Computed values

DFT (r2SCAN) gives Zn at the coincidence interface of Mo(110) with β-Si3N4(0001) (substituting on the most compressed Mo site, one solute atom per 1.05 nm², matched at 15:2 surface cells, rotated by 19.5°, Si3N4 strained by 3.6% and 1.5%) (remark: not checked against measurements; an idealized interface, with no sites tried inside the Si3N4) a segregation energy from substitutional solution in bulk molybdenum (negative when the solute is bound) of 0.39 eV. DFT (r2SCAN) gives In at the coincidence-site interface formed by Mo(110) and 3C-SiC(111) with Si termination (areal solute density 1/0.84 nm⁻², commensurate 6:5 surface cells, θ = 19.5°, ε(SiC) = 2.3%, 0.2%) (remark: not checked against measurements; an idealized interface, with no sites tried inside the SiC) a minimum segregation energy over all sites, relative to a substitutional site in bulk Mo (negative if bound) of -0.13 eV. DFT (PBEsol) gives Mn at the Σ13 (431)[-111] symmetric tilt grain boundary in bcc Mo (one solute atom per 1.01 nm²) (remark: the same calculation in r2SCAN missed its lab check) a minimum segregation energy over all sites, relative to a substitutional site in bulk Mo (negative if bound) of -0.74 eV. DFT (r2SCAN) gives interfacial Mg in the Mo(110)/N-TiN(111) coincidence interface (N-terminated TiN) (on the highest-compression Mo site, 1 solute per 0.98 nm², 14:13 surface-cell ratio, 0.8° in-plane rotation, TiN under 0.2% and -2.7% strain) (remark: not checked against measurements; an idealized interface, with no sites tried inside the TiN) a segregation energy from substitutional solution in bulk molybdenum (negative when the solute is bound) of -0.88 eV.